DFT results

[r2SCAN on HSE06 geometries] β-silicon nitride, chromium at the silicon position, charge -2, spin 2, about Cs symmetry, nucleus: N with 2 Si at 1.64 Å and 1 Cr at 2.00 Å, 2.0 Å from the atom with the most spin, mean of 2 alike (remark: in a test radical the isotropic part was over 25% off the all-electron value): isotropic part of the nitrogen-14 hyperfine tensor = -0.55 MHz, ¹⁴N dipolar HFCC A_dip (A∥ = A_iso + 2A_dip) = -0.30 MHz
[r2SCAN on HSE06 geometries] wurtzite gallium nitride, missing nitrogen atom, charge 0, spin 1/2, about Cs symmetry, nucleus: N with 4 Ga at 1.94 to 1.95 Å, 1.95 Å from the atom with the most spin (remark: in a test radical the isotropic part was over 25% off the all-electron value): isotropic part of the nitrogen-14 hyperfine tensor = 32.0 MHz, ¹⁴N dipolar HFCC A_dip (A∥ = A_iso + 2A_dip) = 3.00 MHz